formula & symmetry & system & method & result \\
\hline
InCuHf & P$\bar{6}$2m & (0001)-plane biaxial strain: +1.5% & WC & calculated band gap 0.00 eV \\
cubic ScK$_{3}$F$_{6}$ & Fm$\bar{3}$m & - & rSCAN & V/N 17.8 Å³ per atom \\
Al$_{5}$Fe$_{6}$Mn & Cmmm & - & GGA-PBEsol & calculated band gap 0.00 eV \\
C4H4Cl2HgN2 & C2/c & - & HSE06+D3(BJ) & electron effective mass m* 2.60 m₀ \\